Simulation summary

With ωB97X-D3(BJ), we obtain for the reactant complex of the gas-phase reaction MoO2Br2 + SiH3NHSiH3 → MoO2(N(SiH3)2)Br + HBr (singlet; second reactant: a molecular model of an imide bridge; surface modeled: silicon nitride) a r_H–Br (bond formed during the reaction) of 2.61 Å and a hydrogen-bromine bond order from Mayer analysis for the bond that the reaction forms of 0.00.
With ωB97X-D3(BJ), we obtain for the transition state of the gas-phase protolysis TiBr4 + HN(CH3)2 → Ti(N(CH3)2)Br3 + HBr (singlet path) a length of the developing hydrogen–bromine bond of 1.62 Å and a Mayer bond index for the forming H-Br bond of 0.69.